First-principles data

- MgCdSnGeO6 (R3, rhombohedral): PBE (remark: doubtful: it includes the strain energy of another functional's geometry) ΔH_mix relative to MgCdSn2O6 (R3) and MgCdGe2O6 (R3) 11.81 meV atom⁻¹